First-principles data

BaSe2S [P-421m] was studied in PBEsol, where its shear modulus (Hill average) equals 20.88 GPa, its Young's modulus (Hill average) equals 52.49 GPa, its elastic constant C11 equals 53.75 GPa, its elastic constant C12 equals 34.15 GPa and its elastic constant C13 equals 22.96 GPa.

GaCd2NO2 [Cmc21] was studied in SevenNet-l3i5 (machine-learned potential), where its shear modulus (Hill average) equals 35.17 GPa, its Young's modulus (Hill average) equals 95.88 GPa, its highest zone-centre vibration of the computed cell equals 670.0 cm⁻¹, its Poisson's ratio (Hill average) equals 0.363, its longitudinal speed of sound in a polycrystal equals 5.098 km/s and its transverse speed of sound in a polycrystal equals 2.365 km/s.

Ni8Gd2SiGe [Immm] was studied in MACE-MPA-0 (machine-learned potential), where its shear modulus (Hill average) equals 67.10 GPa, its Young's modulus (Hill average) equals 175.4 GPa, its highest zone-centre vibration of the computed cell equals 362.7 cm⁻¹, its energy of mixing from GdNi4Si and GdNi4Ge in the Cmmm structure equals -0.643 meV/atom, its Poisson's ratio (Hill average) equals 0.307 and its longitudinal speed of sound in a polycrystal equals 5.255 km/s.

Ni2Ge3O8 [C2/m] was studied in rigid-ion Morse (force field), where its shear modulus (Hill average) equals 66.63 GPa, its Young's modulus (Hill average) equals 176.5 GPa, its Poisson's ratio (Hill average) equals 0.324, its longitudinal speed of sound in a polycrystal equals 6.721 km/s, its transverse speed of sound in a polycrystal equals 3.427 km/s and its elastic Debye temperature equals 523.2 K.

Within PET-OMat-S (machine-learned potential), Al2Cu4Sr3 [C2/m] is found to have a shear modulus (Hill average) of 19.91 GPa, a Young's modulus (Hill average) of 51.39 GPa, a Poisson's ratio (Hill average) of 0.291, a longitudinal speed of sound in a polycrystal of 3.844 km/s, a transverse speed of sound in a polycrystal of 2.088 km/s and an elastic Debye temperature of 243.6 K.

Within PET-MAD-S 1.6 (machine-learned potential), antifluorite dimagnesium carbide is found to have a shear modulus (Hill average) of 73.94 GPa, a Young's modulus (Hill average) of 174.7 GPa, an elastic constant C11 of 272.7 GPa, an elastic constant C12 of 0.57 GPa, an elastic constant C44 of 47.92 GPa and a Poisson's ratio (Hill average) of 0.181.

Mg3Zr4 [P63/m] was studied in EAM (force field), where its shear modulus (Hill average) equals 32.19 GPa, its Young's modulus (Hill average) equals 86.70 GPa, its elastic constant C11 equals 133.9 GPa, its elastic constant C12 equals 77.99 GPa, its elastic constant C13 equals 62.28 GPa and its elastic constant C33 equals 178.1 GPa.

Within MACE-MPA-0 (machine-learned potential), NiRhNb [Amm2] is found to have a shear modulus (Hill average) of 71.49 GPa, a Young's modulus (Hill average) of 192.3 GPa and a Poisson's ratio (Hill average) of 0.345.

Mn2FeCo [I-4m2] was studied in SevenNet-0 (machine-learned potential), where its shear modulus (Hill average) equals 70.54 GPa, its Young's modulus (Hill average) equals 188.7 GPa, its elastic constant C11 equals 224.9 GPa, its elastic constant C12 equals 192.8 GPa, its elastic constant C13 equals 169.2 GPa and its elastic constant C33 equals 233.4 GPa.

Within PBEsol, Ga4Pt6CaSr [P6/mmm] is found to have a shear modulus (Hill average) of 72.44 GPa, a Young's modulus (Hill average) of 186.9 GPa, an elastic constant C11 of 238.8 GPa, an elastic constant C12 of 80.39 GPa, an elastic constant C13 of 105.9 GPa and an elastic constant C33 of 283.9 GPa.

InSbSeTe2 [R-3m] was studied in SevenNet-l3i5+D3(BJ) (machine-learned potential), where its shear modulus (Hill average) equals 13.26 GPa, its Young's modulus (Hill average) equals 35.78 GPa, its elastic constant C11 equals 60.06 GPa, its elastic constant C12 equals 35.13 GPa, its elastic constant C13 equals 30.87 GPa and its elastic constant C33 equals 46.41 GPa.

MgRbCsI4 [I4mm] was studied in vdW-DF2, where its shear modulus (Hill average) equals 4.68 GPa, its Young's modulus (Hill average) equals 12.59 GPa, its Poisson's ratio (Hill average) equals 0.346, its longitudinal speed of sound in a polycrystal equals 2.306 km/s, its transverse speed of sound in a polycrystal equals 1.120 km/s and its elastic Debye temperature equals 103.3 K.

BiAuRb2Cs3Sb [R3m] was studied in r2SCAN, where its shear modulus (Hill average) equals 6.63 GPa, its Young's modulus (Hill average) equals 17.32 GPa, its energy of mixing from Cs3Rb2AuBi2 and Cs3Rb2AuSb2 in the R-3m structure equals 0.379 meV/atom, its Poisson's ratio (Hill average) equals 0.306, its longitudinal speed of sound in a polycrystal equals 2.151 km/s and its transverse speed of sound in a polycrystal equals 1.138 km/s.

Mg2Pb3S3Se2 [R3m] was studied in PET-OMAD-S (machine-learned potential), where its shear modulus (Hill average) equals 28.25 GPa, its Young's modulus (Hill average) equals 72.71 GPa, its elastic constant C11 equals 86.15 GPa, its elastic constant C12 equals 34.81 GPa, its elastic constant C13 equals 44.77 GPa and its elastic constant C33 equals 92.86 GPa.

Within PBEsol, ordered Hf0.5Zr2.5C2 [C2/m] is found to have a shear modulus (Hill average) of 104.4 GPa, a Young's modulus (Hill average) of 259.5 GPa, a Poisson's ratio (Hill average) of 0.243, a longitudinal speed of sound in a polycrystal of 6.402 km/s, a transverse speed of sound in a polycrystal of 3.731 km/s and an elastic Debye temperature of 498.3 K.

Within PET-OMAD-S (machine-learned potential), Ru3TaGe2 [P4/mmm] is found to have a shear modulus (Hill average) of 90.65 GPa, a Young's modulus (Hill average) of 241.3 GPa, an elastic constant C11 of 384.6 GPa, an elastic constant C12 of 137.3 GPa, an elastic constant C13 of 190.1 GPa and an elastic constant C33 of 340.9 GPa.

AgCs2F5 [P4/mmm] was studied in SevenNet-l3i5 (machine-learned potential) (remark: doubtful: it relaxed to a cell whose proportions differ from the given one's by over 8%), where its shear modulus (Hill average) equals 6.16 GPa, its Young's modulus (Hill average) equals 16.23 GPa, its elastic constant C11 equals 23.80 GPa, its elastic constant C12 equals 4.11 GPa, its elastic constant C13 equals 12.46 GPa and its elastic constant C33 equals 36.22 GPa.

Within PET-MAD-S 1.6 (machine-learned potential), strontium hexafluorogermanate [Fm-3m] is found to have a shear modulus (Hill average) of 18.83 GPa, a Young's modulus (Hill average) of 50.75 GPa, an elastic constant C11 of 146.7 GPa, an elastic constant C12 of 9.68 GPa, an elastic constant C44 of 4.68 GPa and a Poisson's ratio (Hill average) of 0.347.

RhMnCaP2 [I-4m2] was studied in PET-OMat-S (machine-learned potential), where its shear modulus (Hill average) equals 69.59 GPa, its Young's modulus (Hill average) equals 164.2 GPa, its elastic constant C11 equals 227.3 GPa, its elastic constant C12 equals 71.93 GPa, its elastic constant C13 equals 44.18 GPa and its elastic constant C33 equals 87.47 GPa.

Ga3Al5P2Sb6 [Pm] was studied in PET-OMat-S (machine-learned potential), where its shear modulus (Hill average) equals 29.75 GPa, its Young's modulus (Hill average) equals 74.93 GPa, its highest zone-centre vibration of the computed cell equals 406.2 cm⁻¹, its energy of mixing from Ga4PSb3 and Al4PSb3 in the R3m structure equals 7.392 meV/atom, its Poisson's ratio (Hill average) equals 0.259 and its Vickers hardness (empirical estimate) equals 4.493 GPa.

CuAgCs2Br6 [I4/mmm] was studied in PBEsol, where its shear modulus (Hill average) equals 8.78 GPa, its Young's modulus (Hill average) equals 22.27 GPa, its elastic constant C11 equals 38.28 GPa and its elastic constant C12 equals 20.33 GPa.

ordered Ta0.75Nb0.25P [Cm] was studied in PET-OMAD-S (machine-learned potential), where its shear modulus (Hill average) equals 103.5 GPa, its Young's modulus (Hill average) equals 256.9 GPa, its highest zone-centre vibration of the computed cell equals 424.8 cm⁻¹, its energy of mixing from TaP and NbP in the Cmcm structure equals -0.572 meV/atom, its Poisson's ratio (Hill average) equals 0.241 and its longitudinal speed of sound in a polycrystal equals 5.367 km/s.

Within r2SCAN, NbSrNO2 [I4cm] is found to have a shear modulus (Hill average) of 85.73 GPa, a Young's modulus (Hill average) of 208.2 GPa, an elastic constant C11 of 279.1 GPa, an elastic constant C12 of 76.26 GPa, an elastic constant C13 of 78.78 GPa and an elastic constant C33 of 134.0 GPa.

Within PET-OMat-S (machine-learned potential), Ga3Ni3ZrHf2 [Amm2] is found to have a shear modulus (Hill average) of 62.44 GPa, a Young's modulus (Hill average) of 163.3 GPa, a highest zone-centre vibration of the computed cell of 243.6 cm⁻¹, an energy of mixing from HfNiGa and ZrNiGa in the P-62m structure of 0.028 meV/atom, a Poisson's ratio (Hill average) of 0.308 and a longitudinal speed of sound in a polycrystal of 4.772 km/s.